[Au(NO3)(H2O)] in water (linear, singlet, ligand bound by 1 O; ligand, in any protonation state: nitrate) was studied in B3LYP-D4/C-PCM with 12 explicit outer waters, where its avg. d(Au–O_ligand) equals 2.057 Å, its ⟨r(Au–OH2)⟩ equals 2.047 Å, its number of hydrogen bonds accepted from the solute by outer-shell water molecules equals 2 and its number of HOH···solute hydrogen bonds from the outer waters equals 3.